DFT results

tetragonal Rb3KPo2 (#115) | r2SCAN+rVV10 | nearest neighbours (K–Po) 3.68 Å | nearest neighbours (Rb–Po) 3.68 Å
monoclinic Sr2Ca2CoFe3O12 (#6) | r2SCAN+U | nearest neighbours (Co–O) 1.81 Å | nearest neighbours (Fe–O) 1.86 Å | nearest neighbours (Ca–O) 2.34 Å | nearest neighbours (Sr–O) 2.50 Å
trigonal ScRh3Al2 (#164) | r²SCAN | nearest neighbours (Rh–Al) 2.54 Å | nearest neighbours (Sc–Rh) 2.65 Å
Cs2TlCu2F7 (I4/mmm) | r²SCAN | nearest neighbours (Cu–F) 1.90 Å | nearest neighbours (Tl–F) 2.89 Å | nearest neighbours (Cs–F) 2.97 Å